Computed values

formula & space group & system & method & remark & result \\
\hline
TiTaN2 & I41/amd & Mn on Ta's site, an ordered alloy & DFT-r2SCAN & - & QTAIM atomic charge q(Mn) 1.27 e; μ(Mn) 3.87 Bohr magnetons; Ω_rel 0.4 Å^3; shortest Mn-N interatomic distance 2.17 angstrom \\
an extra Mn atom in amorphous HfSiO4 & - & charge +2, mean over cells & DFT-r2SCAN & a learned potential made the glass & q_Bader(Mn) at the migration saddle 1.53 e; net spin moment at the migration saddle point 5 Bohr magnetons; Mn nearest-neighbor distance at the top of the migration barrier 1.95 angstrom; host strain energy at the saddle point of the hop 2.11 eV \\